With r2SCAN meta-GGA, we obtain for BaMg₂GeSi (I4mm) a real relative permittivity (n² − k²) at 633 nm of 13 and an imaginary part of the dielectric constant at a wavelength of 633 nm of 18.